## rubidium lutetium oxide RbLuO2 (P6_3/mmc, No. 194), (11-20) facet, 6.8 Å film
r2SCAN+D3(BJ) results
electron affinity χ: 0.83 eV

## Sr4O3F2 (C2/m), (010) surface, 3.6 Å film
DFT-LDA results
electron affinity χ: 0.56 eV

## scandium niobium cobalt antimonide ScNbCo2Sb2 (Pmn2_1, No. 31), (100) facet, 10.5 Å film
DFT (PBEsol) results
electron affinity χ: 4.00 eV

## InSeF (C2/m, No. 12), 2D slab, 1 layer
HSE06+D3 results
electron affinity χ: 3.83 eV